{"compound": "amorphous SiO2 with 4.1 OH per nm²", "system": "MoOCl4 adsorbed on a full inhibitor layer of (dimethylamino)trimethylsilane (bound by SiMe3(NMe2) + H* → SiC3H9* + C2H7N; 2.8 per nm²), less one molecule per cell,, 1.45 nm² cell", "method": "HSE06-D3(BJ)//r2SCAN+rVV10", "remark": "not checked against measurements; one patch of a glass that a learned potential made; the slab has a lower form", "energy of molecular adsorption, with negative values meaning bound [eV]": -0.75}
{"compound": "Ru (0001), bare", "system": "HfCl4 adsorbed, 1.01 nm² supercell", "method": "rev-vdW-DF2//r2SCAN+rVV10", "remark": "this method missed its lab check on desorption", "energy of molecular adsorption, with negative values meaning bound [eV]": -2.40}
{"compound": "hydroxylated m-ZrO2(-111), bridging OH coverage 4.5 nm⁻²", "system": "MoO2Cl2 adsorbed, 1.33 nm² supercell", "method": "r2SCAN+rVV10", "remark": "not checked against measurements; includes a rearrangement of the surface", "energy of molecular adsorption, with negative values meaning bound [eV]": -2.68}
{"compound": "a-Si3N4 with 4.3 NH2/nm² and 4.3 NH/nm²", "system": "(benzene)(1,3-cyclohexadiene)ruthenium adsorbed, 1.16 nm² supercell", "method": "r2SCAN+rVV10", "remark": "not checked against measurements; one patch of a glass that a learned potential made; the slab has a lower form", "energy of molecular adsorption, with negative values meaning bound [eV]": -0.91}
{"compound": "W (110), bare", "system": "dichlorobis(cyclopentadienyl)hafnium adsorbed on a full inhibitor layer of acetylacetone (enol) (bound by Hacac → C5H7O2* + ½ H2; 2.7 per nm²), 1.48 nm² supercell", "method": "r2SCAN+rVV10", "remark": "not checked against measurements", "energy of molecular adsorption, with negative values meaning bound [eV]": -0.54}
{"compound": "bare C54-phase TiSi2(001)", "system": "MoCl5 adsorbed, 1.57 nm² supercell", "method": "optB88-vdW//r2SCAN+rVV10", "remark": "not checked against measurements; the slab has a lower form", "energy of molecular adsorption, with negative values meaning bound [eV]": -7.00}
{"compound": "chlorinated monoclinic HfO2(-111), with 2.3 terminal Cl and 6.9 bridging Cl per nm²", "system": "HfCl4 adsorbed, 1.31 nm² cell", "method": "rev-vdW-DF2//r2SCAN+rVV10", "remark": "not checked against measurements; includes the strain of a crowded layer", "energy of molecular adsorption, with negative values meaning bound [eV]": -0.44}
{"compound": "TiN(111) capped with a complete NH layer in place of the next N layer", "system": "aniline adsorbed, 0.93 nm² supercell", "method": "optB88-vdW//r2SCAN+rVV10", "remark": "not checked against measurements", "energy of molecular adsorption, with negative values meaning bound [eV]": -0.66}
{"compound": "Si(100)-(2×1) with Cl-Si-Si-Cl surface dimers (one Cl per dimer atom)", "system": "methylsilane adsorbed, 1.18 nm² supercell", "method": "optB88-vdW//r2SCAN+rVV10", "remark": "not checked against measurements", "energy of molecular adsorption, with negative values meaning bound [eV]": -0.26}
{"compound": "Cu (111), bare", "system": "tricarbonyl(2,3-dimethylbutadiene)ruthenium adsorbed on a full inhibitor layer of acetic acid (bound by AcOH → C2H3O2* + ½ H2; 6.7 per nm²), 1.48 nm² supercell", "method": "r2SCAN+rVV10", "remark": "not checked against measurements", "energy of molecular adsorption, with negative values meaning bound [eV]": -0.44}
{"compound": "Mo (110), bare", "system": "p-toluidine adsorbed, 1.12 nm² supercell", "method": "r2SCAN+rVV10", "energy of molecular adsorption, with negative values meaning bound [eV]": -3.55}
{"compound": "a-Al2O3 with an OH site density of 7.2 sites/nm²", "system": "Mo(CO)6 adsorbed on a full inhibitor layer of HCOOH (bound by HCOOH + OH* → CHO2* + H2O; 4.5 per nm²), less one molecule per cell,, 1.11 nm² supercell", "method": "HSE06-D3(BJ)//r2SCAN+rVV10", "remark": "not checked against measurements; one patch of a glass that a learned potential made; the slab has a lower form", "energy of molecular adsorption, with negative values meaning bound [eV]": -0.74}
{"compound": "a-TiO2 with an OH site density of 4.1 sites/nm²", "system": "bis(ethylcyclopentadienyl)ruthenium adsorbed on a full inhibitor layer of acetylacetone (enol) (bound by Hacac + OH* → C5H7O2* + H2O; 2.0 per nm²), 1.46 nm² supercell", "method": "optB88-vdW//r2SCAN+rVV10", "remark": "not checked against measurements; includes a rearrangement of the surface; one patch of a glass that a learned potential made", "energy of molecular adsorption, with negative values meaning bound [eV]": -1.43}